compound, symmetry, case, functional, remark, result, expt.
trigonal VPt3S8, P-3m1, "bismuth dopant on a platinum site (site 1 of 2), 1 out of 9", SevenNet-0 (machine-learned potential), doubtful: it includes the strain energy of another functional's geometry, substitution energy 0.66 eV, -
hexagonal Y2Fe3Al, P6_3/mmc, "(10-10) face, 8.9 Å thick film", vdW-DF2, -, work function 3.40 eV, -
trigonal Ba2NH, P-3m1, "(11-20) face, 3.9 Å thick film", PET-OMAD-S (machine-learned potential), -, surface energy 0.31 J/m2, -
rhombohedral Cd4ZnS4Se, R3m, "(11-20) face, 4.1 Å thick film", r²SCAN+D4, -, ionization energy 6.17 eV, -
monoclinic Hf4NiGe4, C2/m, "vanadium dopant on a hafnium site (14-fold site), 1 out of 12", SG4, -, density of states within about 0.4 eV of the Fermi level 0.466 states/eV per atom, -
orthorhombic Ba2Na2SeSF2, Imma, -, DFT-PBEsol, -, computed band gap 3.01 eV, -
orthorhombic Ca2ZrO4, Pbam, "(100) face, 8.5 Å thick film", DFT-PBEsol, -, electron affinity 3.15 eV, -
tetragonal WPt4, I4/m, -, DFT-r2SCAN, -, lattice constant a 6.251 Å; lattice constant c 3.909 Å; density 20.96 g/cm³; mean distance to the nearest neighbour 2.744 Å; mean distance from W to its 12 nearest neighbours 2.771 Å, -
mitrofanovite Pt3Te4, R-3m, "(11-20) face, 10.0 Å thick film", DFT-PBEsol, -, work function 4.78 eV, -
trigonal Hf2ZrTi2S10, P-3m1, "neutral vacancy on the titanium sublattice, 45-atom host supercell, chemical potentials taken from the elemental phases", SevenNet-l3i5+D3(BJ) (machine-learned potential), doubtful, defect formation energy 5.25 eV, -
Fe2Zr3Si4, -, "(010) film, about 8 Å thick (on the ordered crystal's own axes), with Co for the outermost Fe", DFT-HSE06, -, computed band gap 0.00 eV, -
V5B2P, I4/mcm, "neutral P-on-V antisite (14-fold site), 32-atom cell", DFT-PBEsol, -, density of states within about 0.4 eV of the Fermi level 0.460 states/eV per atom, -
orthorhombic Zr2Zn3In3, Pmmm, "molybdenum dopant on a zirconium site, 1 out of 8", DFT-HSE06, -, density of states within about 0.4 eV of the Fermi level 0.239 states/eV per atom, -
monoclinic Sr2Y2O5, C2/m, -, DFT-r2SCAN, doubtful: two programs disagree under PBEsol, lattice constant a 12.09 Å, -
orthorhombic BeZnTe2, Pmc2_1, -, DFT-PBEsol, -, volume 24.9 Å³/atom, -
rhombohedral Sc4PtZn2Ga, R-3m, -, DFT-PBEsol, -, density of states within about 0.4 eV of the Fermi level 0.596 states/eV per atom, -
Ba4Mg5Y, -, "slab model of the (110) surface, ~12 Å thick, indexed on the ordered crystal's axes, outermost Ba replaced by Sr", vdW-DF2, -, work function 3.10 eV, -
orthorhombic BeCdSe2, Pmc2_1, "(010) face, 20.9 Å thick film", DFT-HSE06, -, ionization energy 5.92 eV, -
tetragonal Nb2Ni2GeSi, P4mm, "neutral vacancy on the niobium sublattice (next to 1 Ge, 4 Nb, 4 Ni and 4 Si), simulation box of 24 atoms", rev-vdW-DF2, -, density of states within about 0.4 eV of the Fermi level 0.659 states/eV per atom, -
Sc3GeTe2, C2/c, "Si substituting for Ge, 1 in 6", DFT-PBEsol, -, density of states within about 0.4 eV of the Fermi level 0.386 states/eV per atom, -
Sr2H3B5O11, C2, "N substituting for O (site 6 of 6), 1 in 22", DFT-HSE06, -, computed widest gap near the Fermi level 3.508 eV; computed gap between filled and empty levels 3.056 eV; net spin moment of the cell 1 μB; largest spin moment on one atom 0.477 μB, -
GaAl7P8, P-42m, "neutral P vacancy (next to 3 Al and 1 Ga), 64-atom cell, from the pure elements", DFT-r2SCAN, -, defect formation energy 4.52 eV, -
monoclinic Ba4PdAu, C2/c, -, SevenNet-l3i5 (machine-learned potential), -, shear modulus (Hill average) 9.41 GPa; Young's modulus (Hill average) 25.97 GPa; Poisson's ratio (Hill average) 0.380; longitudinal speed of sound in a polycrystal 3.169 km/s; transverse speed of sound in a polycrystal 1.394 km/s; elastic Debye temperature 128.3 K, -
Hf4PtS10, C2/m, -, r²SCAN+D3(BJ), -, energy of formation -1.58 eV/atom, -
TiRh, Cmcm, "(010) surface, 9.3 Å film", HISS, -, computed band gap 0.00 eV, "bulk TiRh (phase not stated): band gap = 0 eV (a metal, no gap)"
TaSn2, P6222, "(0001) surface, 12.3 Å film", optPBE-vdW, doubtful: it includes the strain energy of another functional's geometry, surface energy 1.23 J/m2, -
tetragonal Ti5Mn4Fe, P4/mmm, -, DFT-PBEsol, -, transverse speed of sound in a polycrystal 3.267 km/s; elastic Debye temperature 467.2 K, -
monoclinic V2Pd5, C2/c, -, SevenNet-0 (machine-learned potential), -, volume 14.7 Å³/atom, -
tetragonal Mg2ZnN2, I4/mmm, "(110) face, 6.6 Å thick film", HSE03, doubtful: it includes the strain energy of another functional's geometry, surface energy 0.61 J/m2, -
Ta2Se8ICl, P1, -, MGGAC, -, density of states within about 0.4 eV of the Fermi level 0.370 states/eV per atom, -
rhombohedral Cu3Si2, R-3m, "(0001) face, 9.8 Å thick film", DFT-HSE06, doubtful, work function 5.02 eV, -
Heusler SmCu2In, -, -, DFT-HSE06, not the ground state, computed band gap 0.00 eV, -